First-principles data

NiRhPt4Al6 (space group I4/mmm) / revTPSS / density of states within about 0.4 eV of the Fermi level 0.369 states/eV per atom
Zr4Rh4As3P (space group P-43m) / r2SCAN / density 7.762 g/cm³ / mean distance to the nearest neighbour 2.608 Å / lattice constant a 6.045 Å / mean distance from As to its 4 nearest neighbours 2.627 Å / mean distance from P to its 4 nearest neighbours 2.588 Å
Ta2Sn (space group P63/mmc) / PBEsol / formation energy 0.13 eV/atom
NaGeSb (space group R3m) / LDA / volume 26.6 Å³/atom
ScGaO3 (space group Pcca) / r2SCAN / volume 11.6 Å³/atom
VIrRh (space group P63/mmc) / SevenNet-0 (machine-learned potential) / volume 14.0 Å³/atom
Ta2MoB4 (space group Immm) / r2SCAN / formation energy -0.64 eV/atom
BaRuTe (space group P-6m2) / r²SCAN+rVV10 (remark: doubtful: it includes the strain energy of another functional's geometry) / formation energy -0.51 eV/atom
Ni3PtN (space group Pm-3m) / PBEsol / volume 10.5 Å³/atom
Pt5Au (space group P4/mmm), at 15 GPa / PBEsol / density of states within about 0.2 eV of the Fermi level 1.396 states/eV per atom
CoMo3 (space group Immm), +1% uniaxial strain along [001] / HISS / calculated band gap 0.00 eV
chalcopyrite copper indium diselenide / HSE06 / calculated band gap 0.74 eV [lab value: band gap 1.01 eV (tetragonal, direct)]